First-principles data

r2SCAN+rVV10 gives a vacuum-separated HfO$_{2}$ (111) slab containing 5 cation planes and constructed from the cubic structure (space group Fm-3m) (at +1.5% biaxial strain, bare, held to its symmetry) (remark: not checked against measurements) a bulk in-plane stress parallel to the 7.23 Å cell axis at the film's strain (negative if compressive) of 4.90 GPa, a bulk stress σ$_{yy}$ at the same strain (y in-plane and perpendicular to the 7.23 Å cell edge, tension positive) of 4.89 GPa and an absolute in-plane shear stress of the equally strained bulk along the 7.23 Å lattice vector of 0.00 GPa.